Relaxed structures from a DFT study of Au on Si's site near the interface of pseudomorphic Si0.75Ge0.25 on Si(001)

They can include metastable forms and reference structures, such as a clean host or a free molecule. Learned potentials proposed many of the starting structures, and made any amorphous part.

A periodic cell (AuGe30Si209, charge -1), relaxed in HSE06:
240
Lattice="12.174 0 0 0 12.174 0 0 0 32.9198" pbc="T T T"
Si 7.914 0.599 0.68
Si 11.564 1.856 0.687
Si 3.037 3.032 0.706
Si 6.678 4.288 0.685
Ge 10.343 5.474 0.712
Si 1.829 6.683 0.705
Si 5.468 7.925 0.701
Ge 9.12 9.133 0.709
Ge 0.63 10.307 0.685
Si 4.269 11.565 0.706
Si 6.104 6.109 2.05
Ge 0.013 0.026 2.081
Si 3.663 1.214 2.071
Ge 7.311 2.443 2.078
Si 10.97 3.631 2.104
Si 2.406 4.849 2.057
Si 9.75 7.309 2.118
Si 1.229 8.477 2.104
Si 4.851 9.739 2.078
Si 8.468 10.979 2.08
Ge 4.248 5.496 3.437
Si 7.908 6.71 3.432
Si 6.662 10.355 3.448
Si 1.871 0.607 3.455
Si 5.47 1.796 3.456
Si 9.164 3.026 3.474
Si 0.604 4.275 3.457
Si 11.58 7.893 3.472
Si 3.038 9.134 3.46
Ge 10.304 11.568 3.489
Si 6.088 0.002 4.832
Ge 8.531 4.876 4.85
Si 3.608 7.32 4.838
Si 7.283 8.52 4.775
Si 10.972 9.709 4.822
Si 2.467 10.973 4.815
Si 9.72 1.24 4.89
Ge 1.218 2.428 4.858
Ge 4.87 3.623 4.875
Si 0.005 6.078 4.853
Si 7.885 0.637 6.218
Si 10.383 5.463 6.246
Si 1.82 6.684 6.224
Ge 5.477 7.884 6.203
Ge 9.119 9.089 6.183
Ge 0.62 10.368 6.217
Si 4.26 11.616 6.191
Si 11.545 1.813 6.255
Si 3.03 3.046 6.284
Si 6.708 4.248 6.264
Si 0.002 0.024 7.645
Si 3.655 1.217 7.615
Si 7.304 2.43 7.618
Si 10.976 3.637 7.611
Si 2.428 4.877 7.619
Si 6.077 6.048 7.621
Si 9.699 7.258 7.59
Si 1.207 8.503 7.581
Ge 4.881 9.792 7.595
Ge 8.535 10.975 7.619
Si 1.834 0.632 8.992
Si 5.474 1.839 8.977
Si 9.155 3.007 8.962
Si 0.611 4.265 8.991
Si 4.259 5.441 8.984
Si 7.902 6.645 8.967
Ge 11.52 7.937 8.966
Ge 3.007 9.155 9.002
Si 6.707 10.347 9.01
Si 10.376 11.574 9.029
Si 8.529 4.819 10.297
Si 12.15 6.096 10.325
Ge 6.111 0.017 10.393
Si 9.739 1.213 10.374
Si 1.268 2.463 10.36
Si 4.869 3.633 10.366
Ge 3.651 7.272 10.399
Ge 7.293 8.484 10.39
Si 10.943 9.76 10.418
Si 2.378 10.997 10.389
Si 6.753 4.2 11.665
Ge 10.316 5.507 11.727
Si 1.732 6.723 11.705
Si 7.959 0.615 11.796
Ge 11.602 1.813 11.751
Si 3.045 3.112 11.767
Si 5.489 7.796 11.824
Si 9.124 9.144 11.786
Si 0.599 10.353 11.777
Ge 4.219 11.577 11.804
Si 7.337 2.446 13.124
Si 2.449 5.01 13.052
Si 6.107 5.9 13.083
Si 1.226 8.531 13.122
Si 3.624 1.29 13.167
Ge 10.985 3.68 13.189
Si 9.671 7.32 13.15
Ge 4.861 9.659 13.208
Si 8.524 10.955 13.162
Si 0.015 12.148 13.171
Si 1.839 0.593 14.525
Si 9.106 3.078 14.538
Si 0.715 4.321 14.493
Au 4.259 5.483 14.54
Si 7.854 6.645 14.505
Ge 11.539 7.944 14.51
Si 10.353 11.555 14.519
Ge 5.491 1.889 14.565
Si 2.996 9.052 14.595
Si 6.72 10.339 14.559
Ge 9.734 1.228 15.912
Ge 1.28 2.47 15.905
Si 8.518 4.88 15.923
Ge 0.024 6.084 15.941
Si 7.267 8.476 15.892
Si 10.928 9.767 15.927
Si 2.427 10.94 15.897
Si 6.087 12.155 15.92
Si 5.008 3.76 16.007
Si 3.532 7.233 15.998
Si 7.89 0.589 17.306
Si 11.59 1.855 17.299
Si 3.139 3.098 17.293
Si 10.33 5.467 17.295
Si 5.426 7.885 17.26
Si 9.098 9.107 17.264
Si 0.595 10.366 17.277
Si 4.251 11.555 17.271
Si 6.782 4.242 17.377
Si 1.788 6.743 17.406
Si 0.004 0.016 18.646
Si 3.668 1.226 18.637
Si 9.732 7.305 18.647
Si 4.865 9.728 18.637
Si 8.511 10.934 18.645
Si 7.348 2.406 18.704
Si 10.958 3.658 18.666
Si 2.442 4.876 18.677
Si 6.093 6.096 18.657
Si 1.172 8.572 18.704
Si 1.838 0.616 20.004
Si 5.485 1.821 20.02
Si 0.613 4.262 20.023
Si 4.271 5.485 20.024
Si 7.911 6.707 20.018
Si 11.532 7.93 20.039
Si 3.041 9.145 20.017
Si 6.683 10.344 20.011
Si 10.345 11.562 20
Si 9.16 3.026 20.05
Si 9.757 1.2 21.393
Si 1.22 2.432 21.375
Si 4.875 3.652 21.376
Si 8.524 4.872 21.373
Si 12.171 6.094 21.375
Si 3.651 7.313 21.374
Si 7.301 8.528 21.38
Si 10.937 9.753 21.39
Si 2.44 10.968 21.377
Si 6.09 12.171 21.378
Si 7.916 0.606 22.738
Si 11.579 1.816 22.745
Si 3.045 3.046 22.732
Si 6.699 4.261 22.735
Si 10.348 5.481 22.734
Si 1.825 6.701 22.732
Si 5.475 7.918 22.736
Si 9.117 9.143 22.748
Si 0.608 10.352 22.732
Si 4.263 11.57 22.739
Si 3.654 1.222 24.095
Si 7.308 2.435 24.093
Si 10.958 3.651 24.091
Si 2.434 4.872 24.089
Si 6.086 6.089 24.091
Si 9.738 7.307 24.093
Si 1.215 8.526 24.092
Si 4.868 9.742 24.096
Si 8.515 10.963 24.11
Si 0.007 12.17 24.105
Si 4.26 5.479 25.448
Si 1.831 0.611 25.459
Si 5.48 1.828 25.452
Si 9.133 3.042 25.453
Si 0.609 4.263 25.45
Si 7.913 6.695 25.451
Si 11.564 7.916 25.452
Si 3.041 9.134 25.451
Si 6.689 10.35 25.461
Si 10.349 11.568 25.46
Si 6.082 0.003 26.816
Si 9.74 1.22 26.818
Si 1.218 2.439 26.813
Si 4.87 3.653 26.808
Si 8.52 4.867 26.81
Si 12.172 6.088 26.811
Si 3.651 7.306 26.806
Si 7.305 8.52 26.812
Si 10.957 9.74 26.815
Si 2.438 10.959 26.814
Si 7.909 0.609 28.172
Si 11.568 1.832 28.175
Si 3.046 3.047 28.17
Si 6.692 4.258 28.17
Si 10.345 5.475 28.169
Si 1.827 6.699 28.167
Si 5.477 7.909 28.164
Si 9.13 9.132 28.172
Si 0.611 10.35 28.17
Si 4.259 11.568 28.177
Si 0.005 0.003 29.528
Si 3.651 1.223 29.534
Si 7.298 2.433 29.533
Si 10.956 3.655 29.538
Si 2.437 4.874 29.526
Si 6.078 6.084 29.526
Si 9.733 7.3 29.525
Si 1.221 8.524 29.528
Si 4.873 9.734 29.522
Si 8.521 10.96 29.531
Si 1.827 0.611 30.892
Si 5.473 1.828 30.9
Si 9.124 3.04 30.89
Si 0.616 4.266 30.889
Si 4.255 5.48 30.896
Si 7.901 6.695 30.88
Si 11.563 7.907 30.874
Si 3.054 9.124 30.886
Si 6.692 10.348 30.885
Si 10.351 11.574 30.883
Si 8.493 4.866 32.234
Si 0.019 6.098 32.243
Si 7.273 8.513 32.238
Si 10.952 9.734 32.215
Si 2.473 10.961 32.234
Si 9.742 1.219 32.255
Si 1.22 2.439 32.251
Si 4.856 3.654 32.261
Si 3.649 7.304 32.263
Si 6.087 12.17 32.252

A periodic cell (AuGe30Si209, charge -2, net moment 1 μB), relaxed in HSE06:
240
Lattice="12.174 0 0 0 12.174 0 0 0 32.9198" pbc="T T T"
Si 7.913 0.598 0.684
Si 11.563 1.855 0.69
Si 3.036 3.032 0.709
Si 6.677 4.288 0.687
Ge 10.342 5.474 0.712
Si 1.829 6.683 0.707
Si 5.467 7.925 0.704
Ge 9.119 9.134 0.712
Ge 0.629 10.307 0.688
Si 4.268 11.564 0.709
Ge 0.012 0.026 2.086
Si 3.662 1.214 2.075
Ge 7.309 2.443 2.081
Si 10.97 3.633 2.105
Si 2.405 4.849 2.06
Si 6.103 6.109 2.053
Si 9.748 7.307 2.12
Si 1.229 8.476 2.107
Si 4.851 9.738 2.082
Si 8.467 10.979 2.085
Ge 4.247 5.496 3.442
Si 7.907 6.71 3.436
Si 1.869 0.607 3.461
Si 5.468 1.796 3.461
Si 9.164 3.03 3.475
Si 0.603 4.274 3.461
Si 11.579 7.89 3.474
Si 3.038 9.134 3.465
Si 6.662 10.354 3.454
Ge 10.303 11.567 3.495
Si 6.086 0.002 4.838
Si 3.607 7.32 4.845
Si 7.282 8.519 4.781
Si 10.97 9.704 4.825
Si 2.466 10.973 4.822
Si 9.719 1.245 4.892
Ge 1.216 2.429 4.865
Ge 4.869 3.623 4.883
Ge 8.53 4.877 4.855
Si 0.004 6.077 4.858
Si 7.885 0.645 6.22
Si 1.82 6.681 6.23
Ge 5.476 7.884 6.211
Ge 9.12 9.086 6.191
Ge 0.618 10.361 6.219
Si 4.26 11.615 6.2
Si 11.542 1.815 6.262
Si 3.029 3.046 6.292
Si 6.707 4.25 6.271
Si 10.383 5.463 6.251
Si 12.172 0.018 7.642
Si 3.655 1.219 7.624
Si 7.302 2.434 7.626
Si 10.973 3.639 7.622
Si 2.428 4.876 7.629
Si 6.075 6.05 7.632
Si 9.7 7.254 7.601
Si 1.208 8.499 7.59
Ge 4.877 9.79 7.607
Ge 8.538 10.983 7.615
Si 1.827 0.62 8.987
Si 5.471 1.852 8.991
Si 9.148 3.016 8.974
Si 0.61 4.263 9.002
Si 4.259 5.441 8.997
Si 7.902 6.647 8.977
Ge 11.525 7.927 8.979
Ge 3.008 9.139 9.018
Si 6.713 10.359 9.005
Si 10.376 11.574 9.033
Si 8.51 4.821 10.32
Si 12.167 6.093 10.35
Ge 6.108 0.022 10.395
Si 9.732 1.212 10.377
Si 1.26 2.444 10.353
Si 4.863 3.64 10.391
Ge 3.657 7.262 10.428
Ge 7.299 8.503 10.382
Si 10.95 9.76 10.422
Si 2.379 10.991 10.389
Si 6.729 4.241 11.708
Ge 10.315 5.506 11.733
Si 7.95 0.625 11.802
Ge 11.593 1.808 11.753
Si 3.021 3.09 11.763
Si 1.756 6.678 11.75
Si 5.515 7.815 11.823
Si 9.132 9.148 11.786
Si 0.608 10.341 11.784
Ge 4.218 11.574 11.805
Si 7.303 2.451 13.131
Si 2.444 4.935 13.093
Si 6.108 5.968 13.126
Si 1.257 8.522 13.13
Si 3.614 1.278 13.164
Ge 10.95 3.666 13.197
Si 9.699 7.331 13.157
Ge 4.87 9.667 13.206
Si 8.524 10.96 13.162
Si 0.013 12.141 13.171
Si 1.827 0.601 14.528
Si 9.073 3.071 14.539
Si 0.679 4.298 14.482
Au 4.253 5.488 14.532
Si 7.885 6.664 14.497
Ge 11.566 7.95 14.509
Si 10.352 11.555 14.521
Ge 5.472 1.86 14.573
Si 3.014 9.078 14.604
Si 6.729 10.331 14.562
Ge 9.722 1.226 15.913
Ge 1.261 2.471 15.908
Si 8.504 4.883 15.917
Ge 0.035 6.078 15.934
Si 7.285 8.476 15.896
Si 10.938 9.768 15.927
Si 2.426 10.956 15.894
Si 6.087 12.138 15.917
Si 4.942 3.732 15.968
Si 3.595 7.264 15.966
Si 7.88 0.589 17.307
Si 11.579 1.849 17.3
Si 3.129 3.071 17.296
Si 6.733 4.239 17.332
Si 10.329 5.466 17.282
Si 5.436 7.913 17.267
Si 9.107 9.113 17.265
Si 0.602 10.366 17.278
Si 4.25 11.555 17.275
Si 1.832 6.745 17.361
Si 0.001 0.011 18.648
Si 3.656 1.216 18.645
Si 6.086 6.096 18.636
Si 9.734 7.302 18.641
Si 4.874 9.738 18.646
Si 8.511 10.937 18.647
Si 7.334 2.422 18.684
Si 10.953 3.659 18.66
Si 2.446 4.876 18.655
Si 1.183 8.554 18.684
Si 1.833 0.606 20.011
Si 5.482 1.823 20.013
Si 9.149 3.028 20.038
Si 0.616 4.266 20.008
Si 4.269 5.485 20.012
Si 7.905 6.702 20.003
Si 11.54 7.928 20.027
Si 3.041 9.142 20.01
Si 6.686 10.354 20.019
Si 10.344 11.562 20.002
Si 6.092 0.007 21.38
Si 9.752 1.205 21.387
Si 1.218 2.435 21.367
Si 4.872 3.655 21.368
Si 8.521 4.873 21.366
Si 12.172 6.092 21.367
Si 3.65 7.31 21.367
Si 7.3 8.525 21.372
Si 10.938 9.747 21.384
Si 2.434 10.958 21.378
Si 7.916 0.611 22.74
Si 11.577 1.819 22.739
Si 3.044 3.046 22.726
Si 6.697 4.262 22.729
Si 10.347 5.48 22.727
Si 1.824 6.7 22.727
Si 5.474 7.916 22.73
Si 9.117 9.139 22.742
Si 0.605 10.347 22.733
Si 4.261 11.57 22.735
Si 3.652 1.223 24.091
Si 7.307 2.439 24.093
Si 10.956 3.652 24.088
Si 2.432 4.872 24.086
Si 6.085 6.089 24.088
Si 9.737 7.306 24.09
Si 1.213 8.521 24.092
Si 4.868 9.742 24.092
Si 8.515 10.961 24.105
Si 0.005 12.171 24.1
Si 5.478 1.828 25.449
Si 0.607 4.263 25.448
Si 4.259 5.479 25.446
Si 7.912 6.695 25.449
Si 3.041 9.133 25.448
Si 1.829 0.611 25.455
Si 9.132 3.044 25.452
Si 11.562 7.913 25.452
Si 6.689 10.349 25.458
Si 10.348 11.567 25.457
Si 6.081 0.003 26.813
Si 9.738 1.22 26.816
Si 1.216 2.439 26.811
Si 4.868 3.653 26.807
Si 8.519 4.868 26.811
Si 12.171 6.087 26.812
Si 3.65 7.305 26.804
Si 7.305 8.52 26.81
Si 10.956 9.74 26.813
Si 2.436 10.959 26.811
Si 7.908 0.609 28.171
Si 11.566 1.832 28.174
Si 3.044 3.047 28.169
Si 6.691 4.258 28.17
Si 10.344 5.475 28.171
Si 1.826 6.699 28.167
Si 5.477 7.909 28.163
Si 9.129 9.132 28.172
Si 0.61 10.35 28.169
Si 4.257 11.567 28.175
Si 0.004 0.003 29.527
Si 3.65 1.223 29.534
Si 7.296 2.432 29.533
Si 10.954 3.654 29.539
Si 2.435 4.874 29.527
Si 6.077 6.084 29.527
Si 9.732 7.301 29.526
Si 1.22 8.525 29.528
Si 4.872 9.734 29.522
Si 8.52 10.96 29.531
Si 1.826 0.611 30.892
Si 5.472 1.827 30.901
Si 9.122 3.039 30.891
Si 0.615 4.266 30.89
Si 4.254 5.48 30.897
Si 7.9 6.696 30.881
Si 11.563 7.908 30.875
Si 3.053 9.125 30.887
Si 6.69 10.348 30.886
Si 10.35 11.574 30.884
Si 8.492 4.866 32.236
Si 0.018 6.098 32.244
Si 7.272 8.514 32.24
Si 10.952 9.735 32.217
Si 2.473 10.961 32.236
Si 9.741 1.218 32.257
Si 1.219 2.439 32.253
Si 4.854 3.654 32.262
Si 3.648 7.304 32.265
Si 6.085 12.17 32.255

A periodic cell (AuGe30Si209, charge -3), relaxed in HSE06:
240
Lattice="12.174 0 0 0 12.174 0 0 0 32.9198" pbc="T T T"
Si 7.913 0.598 0.685
Si 11.562 1.855 0.691
Si 3.037 3.031 0.71
Si 6.677 4.287 0.689
Ge 10.342 5.473 0.71
Si 1.828 6.683 0.709
Si 5.467 7.925 0.706
Ge 9.119 9.133 0.714
Ge 0.629 10.307 0.689
Si 4.268 11.564 0.711
Ge 0.011 0.025 2.089
Si 3.661 1.213 2.077
Ge 7.309 2.442 2.084
Si 10.97 3.633 2.105
Si 2.406 4.848 2.061
Si 6.103 6.108 2.055
Si 9.747 7.305 2.121
Si 1.229 8.476 2.11
Si 4.85 9.738 2.084
Si 8.467 10.978 2.088
Ge 4.247 5.494 3.444
Si 7.906 6.709 3.438
Si 1.869 0.606 3.464
Si 5.468 1.794 3.464
Si 9.166 3.032 3.476
Si 0.604 4.273 3.462
Si 11.578 7.886 3.475
Si 3.038 9.133 3.469
Si 6.662 10.353 3.457
Ge 10.303 11.565 3.5
Si 6.086 0 4.842
Si 3.607 7.318 4.848
Si 7.283 8.518 4.785
Si 10.968 9.698 4.826
Si 2.466 10.972 4.826
Si 9.721 1.248 4.892
Ge 1.216 2.429 4.868
Ge 4.869 3.621 4.886
Ge 8.529 4.877 4.858
Si 0.005 6.074 4.859
Si 7.886 0.648 6.22
Si 1.82 6.678 6.234
Ge 5.476 7.883 6.216
Ge 9.12 9.083 6.197
Ge 0.617 10.352 6.22
Si 4.26 11.614 6.208
Si 11.541 1.816 6.266
Si 3.029 3.045 6.297
Si 6.707 4.251 6.276
Si 10.383 5.462 6.253
Si 12.169 0.011 7.638
Si 3.657 1.22 7.631
Si 7.3 2.435 7.632
Si 10.971 3.64 7.628
Si 2.429 4.874 7.636
Si 6.074 6.049 7.638
Si 9.704 7.25 7.607
Si 1.21 8.493 7.597
Ge 4.875 9.786 7.614
Ge 8.54 10.987 7.614
Si 1.823 0.608 8.981
Si 5.47 1.861 9.002
Si 9.145 3.02 8.982
Si 0.609 4.26 9.006
Si 4.259 5.44 9.006
Si 7.903 6.645 8.98
Ge 11.53 7.917 8.989
Ge 3.01 9.123 9.032
Si 6.717 10.365 9.001
Si 10.377 11.572 9.036
Si 1.252 2.429 10.342
Si 8.498 4.822 10.333
Ge 6.108 0.024 10.394
Si 9.727 1.21 10.378
Si 4.859 3.646 10.411
Si 0.01 6.088 10.367
Ge 7.304 8.508 10.374
Si 10.956 9.758 10.424
Si 2.381 10.983 10.389
Ge 3.665 7.25 10.453
Si 6.715 4.272 11.738
Ge 10.315 5.505 11.732
Si 7.944 0.632 11.806
Ge 11.587 1.803 11.753
Si 2.999 3.069 11.756
Si 1.777 6.641 11.786
Si 5.536 7.822 11.828
Si 9.137 9.149 11.784
Si 0.617 10.328 11.789
Ge 4.219 11.569 11.803
Si 7.278 2.456 13.134
Si 2.432 4.866 13.126
Si 1.285 8.511 13.136
Si 3.602 1.267 13.156
Ge 10.918 3.655 13.198
Si 6.121 6.016 13.166
Si 9.727 7.339 13.158
Ge 4.879 9.671 13.205
Si 8.527 10.962 13.159
Si 0.012 12.134 13.169
Si 1.821 0.599 14.528
Si 9.048 3.066 14.54
Si 0.642 4.275 14.47
Au 4.244 5.501 14.505
Si 7.919 6.684 14.493
Ge 11.589 7.955 14.509
Si 10.352 11.554 14.521
Ge 5.45 1.852 14.572
Si 3.033 9.086 14.611
Si 6.737 10.332 14.562
Ge 9.714 1.224 15.911
Ge 1.246 2.466 15.907
Si 4.893 3.729 15.938
Si 8.498 4.89 15.912
Ge 0.045 6.072 15.926
Si 3.651 7.276 15.947
Si 7.298 8.482 15.898
Si 10.947 9.77 15.927
Si 2.425 10.96 15.895
Si 6.085 12.138 15.914
Si 7.873 0.593 17.305
Si 11.572 1.843 17.3
Si 3.117 3.059 17.292
Si 6.699 4.248 17.297
Si 10.332 5.467 17.275
Si 1.865 6.747 17.328
Si 5.449 7.934 17.275
Si 9.115 9.121 17.266
Si 0.607 10.367 17.281
Si 4.25 11.558 17.275
Si 3.651 1.215 18.645
Si 2.447 4.878 18.642
Si 6.085 6.1 18.625
Si 9.737 7.303 18.637
Si 8.512 10.945 18.648
Si -0.001 0.01 18.651
Si 7.321 2.439 18.665
Si 10.951 3.66 18.657
Si 1.193 8.542 18.668
Si 4.879 9.75 18.655
Si 1.83 0.605 20.015
Si 5.48 1.828 20.005
Si 9.141 3.031 20.028
Si 0.618 4.269 19.999
Si 4.268 5.487 20.003
Si 7.904 6.701 19.996
Si 11.546 7.927 20.018
Si 3.041 9.142 20.006
Si 6.69 10.365 20.023
Si 10.343 11.565 20.004
Si 6.095 0.017 21.379
Si 9.749 1.212 21.382
Si 1.218 2.439 21.363
Si 4.871 3.659 21.363
Si 8.521 4.875 21.361
Si 12.172 6.092 21.362
Si 3.65 7.311 21.362
Si 7.3 8.526 21.367
Si 10.941 9.745 21.379
Si 2.431 10.956 21.378
Si 7.918 0.617 22.741
Si 11.575 1.823 22.735
Si 3.044 3.049 22.723
Si 6.697 4.265 22.725
Si 10.347 5.481 22.723
Si 1.824 6.701 22.723
Si 5.474 7.917 22.726
Si 9.118 9.138 22.737
Si 0.604 10.346 22.732
Si 4.262 11.573 22.729
Si 0.004 -0.001 24.096
Si 3.651 1.224 24.087
Si 7.307 2.444 24.093
Si 10.956 3.654 24.087
Si 2.432 4.873 24.084
Si 6.085 6.09 24.085
Si 9.737 7.306 24.087
Si 1.213 8.521 24.091
Si 4.868 9.744 24.087
Si 8.517 10.962 24.1
Si 5.478 1.83 25.447
Si 0.607 4.265 25.446
Si 4.259 5.48 25.444
Si 7.912 6.696 25.448
Si 3.041 9.135 25.446
Si 1.829 0.612 25.452
Si 9.132 3.048 25.452
Si 11.561 7.912 25.452
Si 6.69 10.351 25.454
Si 10.348 11.569 25.454
Si 6.082 0.004 26.811
Si 9.738 1.222 26.813
Si 1.217 2.44 26.809
Si 4.867 3.655 26.806
Si 8.519 4.87 26.812
Si 12.169 6.087 26.811
Si 3.65 7.307 26.802
Si 7.305 8.522 26.808
Si 10.956 9.741 26.81
Si 2.436 10.96 26.809
Si 7.908 0.61 28.169
Si 11.566 1.832 28.172
Si 3.044 3.048 28.168
Si 6.69 4.259 28.169
Si 10.344 5.475 28.171
Si 1.826 6.7 28.165
Si 5.477 7.91 28.162
Si 9.129 9.133 28.17
Si 0.611 10.351 28.166
Si 4.258 11.568 28.173
Si 0.003 0.004 29.527
Si 3.65 1.223 29.532
Si 7.296 2.432 29.532
Si 10.955 3.654 29.54
Si 2.435 4.875 29.526
Si 6.076 6.084 29.526
Si 9.732 7.301 29.526
Si 1.221 8.526 29.527
Si 4.872 9.735 29.522
Si 8.52 10.96 29.531
Si 1.826 0.611 30.892
Si 5.472 1.827 30.901
Si 9.122 3.038 30.892
Si 0.615 4.266 30.891
Si 4.254 5.48 30.897
Si 7.9 6.696 30.882
Si 11.564 7.908 30.875
Si 3.053 9.125 30.887
Si 6.691 10.348 30.887
Si 10.351 11.574 30.884
Si 8.491 4.865 32.235
Si 0.019 6.099 32.243
Si 7.272 8.514 32.241
Si 10.952 9.735 32.217
Si 2.472 10.961 32.236
Si 9.741 1.218 32.258
Si 1.219 2.438 32.253
Si 4.854 3.653 32.263
Si 3.647 7.304 32.266
Si 6.086 12.169 32.256
